Calculated properties

[PBE+D3] In2SeS in P3m1: theoretical minimum vertical band gap = 0.570 eV
[PBE+D3(BJ)] ordered CdTe₀.₅Se₀.₅ in P-4m2: modulus of rigidity (Hill average) = 12.82 GPa, E_Hill = 35.04 GPa, energy of mixing ΔE_mix (reference states: CdTe and CdSe, both in space group F-43m) = 12.96 meV/atom, Voigt-Reuss-Hill Poisson ratio ν_VRH = 0.367, polycrystalline longitudinal sound velocity = 3.300 km s⁻¹, isotropic aggregate V_S = 1.512 km s⁻¹
[LDA] MoAlB MAB phase in Cmcm, (001) surface, 6.2 Å film: near-Fermi-level density of states (DOS, window half-width ≈ 0.2 eV) = 0.688 states/eV per atom
[PBEsol] Cd₂HgS₂Te in P3m1, neutral Vac_{Cd} (next to 3 S and 1 Te), supercell size: 24 atoms: mean radial displacement of the defect's first coordination shell (positive outward) = -0.144 Å, displacement d_max of the most displaced host atom = 0.336 Å
[PBE] β-Ge₃N₄ in P6₃/m (remark: doubtful: it includes the strain energy of another functional's geometry): formation energy = 0.0 eV per atom; vs measured: Ge3N4 (phase not stated): formation enthalpy -68.2 kJ/mol (298 K)
[PBEsol] Fe₄CoPt₅(110) in P4/mmm, 7.6 Å thick film: WF = 5.1 eV
[LAK] MgFe₂O₄ in I4₁/amd, neutral Mg_{Fe}, supercell size: 28 atoms (remark: doubtful: the moment doesn't fit the electron count, so bands are partly filled on this k-mesh): net μ_spin per cell = 5.848 Bohr magnetons, largest atomic spin magnetic moment = 4.143 Bohr magnetons
[PBE] InGa2N3 in P63mc, neutral Ga vacancy (site 1 of 2), 36-atom cell (remark: doubtful: the moment doesn't fit the electron count, so bands are partly filled on this k-mesh): theoretical highest occupied to lowest unoccupied eigenvalue gap = 0.000 eV
[MACE-MPA-0 (machine-learned potential)] BiSb3SSe5 in Cm (remark: doubtful: it includes the strain energy of another functional's geometry): formation energy = -0.2 eV per atom
[r2SCAN] ordered Sc₀.₄In₀.₄Al₀.₁Ga₀.₁N in Pm: average volume per atom = 11 A^3/atom
[PBEsol] ordered Ta₀.₇₅Nb₀.₂₅NO in Cm: hole conductivity effective mass (directional harmonic mean) = 1.062 mₑ
[LDA] Sn₃PbI₈ in P-3m1 (remark: doubtful: it includes the strain energy of another functional's geometry): energy of mixing ΔE_mix (reference states: PbI₂ and SnI₂, both in space group P-3m1) = 0.287 meV/atom
[PBE+D3(BJ)] Ba2CuO3 in Immm, (001) surface, 13.0 Å film (remark: doubtful: it includes the strain energy of another functional's geometry): surface energy = 0.6 J/m2
[r2SCAN] tetragonal ZrO₂, N_{O}, substituted fraction x = 1/16 (remark: doubtful): largest atomic spin magnetic moment = 0.500 Bohr magnetons
[PBEsol] GaAlNAs in P3m1: near-Fermi-level density of states (DOS, window half-width ≈ 0.4 eV) = 0.094 states/eV per atom
[PBE] HfSn in R-3m, (11-20) surface, 8.0 Å film: WF = 3.6 eV
[PBEsol] Ba₂PtAuAs₂ in P-6m2, neutral Au_{Pt}, supercell size: 24 atoms: near-Fermi-level density of states (DOS, window half-width ≈ 0.4 eV) = 0.267 states/eV per atom
[rev-vdW-DF2] 2H-MoTe₂, neutral Vac_{Te}, supercell of 24 atoms, under molybdenum-rich conditions: E_form = 2.5 eV
[LAK] PbSO₃(010) in P2₁/m, 8.1 Å thick film: ionization potential = 6.3 eV
[PBEsol] tetragonal WSi₂ in I4/mmm, neutral Oᵢ, supercell of 27 atoms, under silicon-rich conditions (remark: doubtful: it includes the strain energy of another functional's geometry): E_form = 1.5 eV
[LDA] ordered TiSi₀.₅Ge₀.₅(100) in Pmn2₁, 9.2 Å thick film (remark: doubtful: it includes the strain energy of another functional's geometry): surface energy = 2.0 J/m2
[PBE] ZnSnO₃ in C2/m: bulk modulus = 74 GPa
[PBE] LaYScAlO₆ in I-4 (remark: doubtful: it includes the strain energy of another functional's geometry): energy of mixing ΔE_mix (reference states: LaYAl₂O₆ and LaYSc₂O₆, both in space group I-42m) = -2.403 meV/atom
[PW91] rock salt InN(001), 14.1 Å thick film (remark: doubtful: it includes the strain energy of another functional's geometry): surface energy = 0.7 J/m2
[PET-OMat-S (machine-learned potential)] Cd₆Te₅Se in P31m: average volume per atom = 35 A^3/atom
[PBEsol] Ge₃Sb₂S₃Te₃ in Cm: formation energy = -0.1 eV per atom
[LDA] ordered Ga₀.₂₅Al₀.₇₅As(010) in Cm, 4.0 Å thick film: ionization potential = 5.9 eV
[PBE+D3(BJ)] ordered Mg₀.₅Zn₀.₅Cl₂ in C2/m: formation energy = -1.6 eV per atom
[HSE06@PBE] SnGeSe2 in P21/m, sheet, 1 layer: ionization potential = 5.0 eV
[LAK] TiSi₂O₆ in C222: theoretical E_gap = 4.7 eV
[PET-OMat-S (machine-learned potential)] TaNbRu2 in P2/m, (100) surface, 13.5 Å film: surface energy = 2.2 J/m2
[HSE06@PBE] Ta2O5 in Cmmm, N substituting for O (site 3 of 3), 5% N: theoretical highest occupied to lowest unoccupied eigenvalue gap = 2.455 eV, net μ_spin per cell = 1 Bohr magnetons, largest atomic spin magnetic moment = 0.246 Bohr magnetons